First-principles data

trigonal Ge2Sb2Te5 by r2SCAN+D4 => barrier to sliding 1.99 meV/Å², barrier to sliding, at the harder gap if there are two 1.99 meV/Å²
Y3O3TeCl (space group R3m) by r2SCAN+rVV10 => barrier to sliding 1.09 meV/Å², barrier to sliding, at the harder gap if there are two 1.09 meV/Å²